Computed values

We ran PBE on ScCuTe2 (P3m1) (remark: doubtful: the gap is so narrow that the bands may be inverted) and found that its CBM effective mass is 0.58 m_0.

We ran MACE-MPA-0 (machine-learned potential) on HfSi$_{3}$C$_{2}$Ge$_{2}$ (#156) (remark: doubtful: it includes the strain energy of another functional's geometry) and found that its heat of formation is 0.1 eV/atom.